DFT results

Compound, Symmetry, System, Method, Remark, Result
Ir, Fm-3m, "randomly located carbon interstitial defects (C_i), concentration of 5.8 per 100 host sites", r2SCAN on PBEsol geometries, -, estimated relative weight of Ir states in the Fermi-level PDOS 100 %; estimated relative weight of C states in the Fermi-level PDOS 0.0 %
Ru2Al3, I4/mmm, "randomly placed Al vacancies, 12.0 per 100 lattice sites, or 20% of the Al sites", r2SCAN on PBEsol geometries, "the lattice partly rebuilt itself on relaxing; a cell changed shape, which a film might not allow; not fully relaxed", estimated relative weight of Al states in the Fermi-level PDOS 3 %; estimated relative weight of Ru states in the Fermi-level PDOS 97 %
Al3Sc, Pm-3m, "randomly located oxygen interstitial defects (O_i), concentration of 12.0 per 100 host sites", r2SCAN on PBEsol geometries, -, estimated relative weight of Sc states in the Fermi-level PDOS 65 %; estimated relative weight of Al states in the Fermi-level PDOS 29 %; estimated relative weight of O states in the Fermi-level PDOS 6 %
TiC, Fm-3m, "chlorine atoms randomly occupying carbon lattice sites, defect-to-lattice-site ratio 12.0:100, corresponding to 24% of the carbon positions", r2SCAN on PBEsol geometries, -, estimated relative weight of Ti states in the Fermi-level PDOS 93 %; estimated relative weight of C states in the Fermi-level PDOS 6 %; estimated relative weight of Cl states in the Fermi-level PDOS 2 %
TiSi2, Fddd, "randomly placed interstitial O atoms, 6.2 per 100 lattice sites", r2SCAN on PBEsol geometries, the interstitials may not be on their most stable site, estimated relative weight of Ti states in the Fermi-level PDOS 81 %; estimated relative weight of Si states in the Fermi-level PDOS 16 %; estimated relative weight of O states in the Fermi-level PDOS 3 %
TiSi, Pnma, "randomly placed Si vacancies, 6.2 per 100 lattice sites, or 12% of the Si sites", r2SCAN on PBEsol geometries, -, estimated relative weight of Ti states in the Fermi-level PDOS 97 %; estimated relative weight of Si states in the Fermi-level PDOS 3 %
Pt2Al3, P-3m1, "aluminum atoms randomly occupying platinum lattice sites, defect-to-lattice-site ratio 6.0:100, corresponding to 15% of the platinum positions", r2SCAN on PBEsol geometries, -, estimated relative weight of Al states in the Fermi-level PDOS 26 %; estimated relative weight of Pt states in the Fermi-level PDOS 74 %
Al5Mo, R-3c, "anti-site disordering, long-range order parameter S = -0.01, with 1 fully ordered and 0 fully disordered", r2SCAN on PBEsol geometries, "a cell changed shape, which a film might not allow", estimated relative weight of Al states in the Fermi-level PDOS 26 %; estimated relative weight of Mo states in the Fermi-level PDOS 74 %
HfN, Fm-3m, "aluminum atoms randomly occupying hafnium lattice sites, defect-to-lattice-site ratio 2.9:100, corresponding to 6% of the hafnium positions", r2SCAN on PBEsol geometries, -, estimated relative weight of Hf states in the Fermi-level PDOS 82 %; estimated relative weight of N states in the Fermi-level PDOS 17 %; estimated relative weight of Al states in the Fermi-level PDOS 0.0 %
Mo3Si, Pm-3n, "vacancies created by randomly removing Mo atoms, defect-to-lattice-site ratio 6.2:100, corresponding to 8% of the molybdenum positions", r2SCAN on PBEsol geometries, -, estimated relative weight of Si states in the Fermi-level PDOS 3 %; estimated relative weight of Mo states in the Fermi-level PDOS 97 %
WC, P-6m2, "hydrogen atoms randomly occupying carbon lattice sites, defect-to-lattice-site ratio 5.9:100, corresponding to 12% of the carbon positions", r2SCAN on PBEsol geometries, -, estimated relative weight of W states in the Fermi-level PDOS 94 %; estimated relative weight of C states in the Fermi-level PDOS 5 %; estimated relative weight of H states in the Fermi-level PDOS 0.0 %
TaC, Fm-3m, "ruthenium atoms randomly occupying tantalum lattice sites, defect-to-lattice-site ratio 2.9:100, corresponding to 6% of the tantalum positions", r2SCAN on PBEsol geometries, -, estimated relative weight of Ta states in the Fermi-level PDOS 76 %; estimated relative weight of C states in the Fermi-level PDOS 15 %; estimated relative weight of Ru states in the Fermi-level PDOS 9 %